Computed values

Ir<sub>3</sub>Zn (I4/mmm, tetragonal) by DFT-r2SCAN -> colour parameter L* 85, CIELAB a* (+ red, − green) 0.00, CIE b* 1, colour coordinate C* (CIELAB) 1
Zr<sub>2</sub>ON<sub>2</sub> (P1, triclinic) by DFT-r2SCAN -> electron effective mass at 7° from [110] 0.64 m_0, electron effective mass at 13° from [011] 0.73 m_0, electron effective mass at 13° from [101] 0.86 m_0